Computed values

Al2GeTe2 in No. 156, neutral vacant Te site by r²SCAN+rVV10 → net moment change per monovacancy (ΔM_vac) 0.00 μ_B
Ta3Ti2CoO12 in No. 35 by r²SCAN → cell volume per atom 11 Å^3/atom
TaZrS in No. 129 by r²SCAN+rVV10 → rigidity modulus 69 GPa, Young modulus 175 GPa
Pt2ThO6 in P-31m by r²SCAN → bulk modulus K 195 GPa
(001) Cu3Li surface in No. 59 by r²SCAN → work function 3.6 eV
SrRb2B3CN2 in No. 5 by r²SCAN+rVV10 → net magnetization 0.0 μB per atom
AlLa2O4 in No. 139 by r²SCAN → rigidity modulus 93 GPa, Young modulus 238 GPa
Hf2Ag5F13 in No. 1 by r²SCAN+rVV10 → net magnetization 0.0 μB per atom
Ir3CoW4 in No. 25 by r²SCAN → bulk modulus K 322 GPa
Ir2Gd3Te in No. 31 by r²SCAN+rVV10 → density of states at the Fermi level 0.40 per eV per atom
Cd2Pd5Mn in No. 12 by r²SCAN → ΔHf -0.4 eV per atom
(10-12) TiMg2O3 surface in No. 187 by r²SCAN (remark: may be polar) → surface energy 1.6 J/m²
GaMgON in No. 29 by r²SCAN → net magnetization 0.0 μB per atom
Al8CO4N4 in No. 186 by r²SCAN → ΔHf -2.0 eV per atom
(001) Ga2In4O9 surface in No. 63 by r²SCAN (remark: may be polar) → surface energy 1.4 J/m²
PtCu8 in I4/mmm by r²SCAN → calculated density 10.89 g cm⁻³, energy relative to competing phases 5 meV atom⁻¹, cohesion energy 4.17 eV per atom, density of states at the Fermi level 0.28 per eV per atom
Zn16Ca7GeSb16 in No. 8 by HSE06 → net magnetization 0.0 μB per atom
Cs2SnWN4 in I-4, (112) surface by r²SCAN+rVV10 → surface energy 1.0 J/m²
Mo2HfMnZn2Ba6O18 in No. 71 by r²SCAN → ΔHf -2.7 eV per atom
WSiO5 in No. 15 by r²SCAN → calculated density 5.51 g cm⁻³, energy relative to competing phases 62 meV atom⁻¹, cohesion energy 6.39 eV per atom
MnNi2Pt3 in P-3m1, (20-21) surface by r²SCAN → surface energy 1.7 J/m²
MgTaN2 in R-3m by r²SCAN → cell volume per atom 10 Å^3/atom
Ta2Ti5Si2N10 in No. 166 by r²SCAN → ΔHf -1.6 eV per atom
Sn3Ti9Hf3C8As3 in No. 6 by r²SCAN → calculated density 7.25 g cm⁻³, energy relative to competing phases 86 meV atom⁻¹, cohesion energy 6.25 eV per atom, density of states at the Fermi level 0.35 per eV per atom